DFT results

r2SCAN predicts that ScFeGe in P-62m has an average phonon frequency of the Sc atoms of 202 cm⁻¹, an average phonon frequency of the Fe atoms of 184 cm⁻¹ and an average phonon frequency of the Ge atoms of 178 cm⁻¹.
r²SCAN+SOC predicts that electrons in Sc6TeO12 in R-3 has a Seebeck coefficient at room temperature and a carrier concentration of 1e+18 cm⁻³ of -628 μV/K, a Seebeck coefficient at room temperature and a carrier concentration of 1e+19 cm⁻³ of -430 μV/K, a Seebeck coefficient at room temperature and a carrier concentration of 1e+20 cm⁻³ of -239 μV/K and a Seebeck coefficient at room temperature and a carrier concentration of 1e+21 cm⁻³ of -91 μV/K.
r²SCAN+U gives sidorenkite (sodium manganese carbonophosphate) a distance to the convex hull of 0.0 meV per atom and a density of 3.00 g/cm^3. Experiment gives Na3Mn(CO3)(PO4) (P21/m) a density of 2.98 g/cm³ (sidorenkite, X-ray cell).
r2SCAN predicts that CrB-type YGe (300 K) has a median heat-carrier MFP of 35 nm, a median phonon group velocity (heat-carrying modes) of 2.5 km s⁻¹ and a median lifetime of heat-carrying phonons of 14 ps.
r²SCAN and r²SCAN+rVV10 predicts that Ba$_6$TeS$_5$ in No. 12 has a largest ω$_{LO}$ among the polar modes of 251 cm⁻¹.
r²SCAN+rVV10 predicts that InS in No. 12 has a r.m.s. amplitude of vibration of indium parallel to the a axis at 298 K of 0.087 Å, a root mean square displacement (RMSD) of In along the crystallographic b axis at 298 K of 0.112 Å, a r.m.s. amplitude of thermal vibration of In along the c-axis at T = 298 K of 0.139 Å, a r.m.s. amplitude of vibration of sulfur parallel to the a axis at 298 K of 0.106 Å, a root mean square displacement (RMSD) of S along the crystallographic b axis at 298 K of 0.105 Å and a r.m.s. amplitude of thermal vibration of S along the c-axis at T = 298 K of 0.114 Å.
r²SCAN+U gives MoO$_5$S in No. 2 (remark: without LO-TO splitting) a highest-frequency Γ mode without LO–TO splitting of 1161 cm⁻¹.
r²SCAN+rVV10 gives SnP$_2$Se$_3$S$_3$ in No. 146 an average phonon frequency of the Sn atoms of 125 cm⁻¹, an average phonon frequency of the P atoms of 388 cm⁻¹, an average phonon frequency of the Se atoms of 138 cm⁻¹ and an average phonon frequency of the S atoms of 238 cm⁻¹.